Calculations on a 2-atom Mg cluster on bare rutile TiO2(110) (lowest form found, unreacted with the surface) with rev-vdW-DF2 (remark: the same calculation in r2SCAN+rVV10 missed its lab check; depends on the slab's thickness) yield an energy released per atom when isolated adatoms aggregate into the cluster (positive if exothermic) of 0.05 eV, an energy cost of splitting off one atom as an isolated adatom of 0.09 eV, an energy per atom relative to the bulk metal of -0.85 eV and an Eb = (E_slab + n E_atom − E_cluster/slab)/n of 2.22 eV.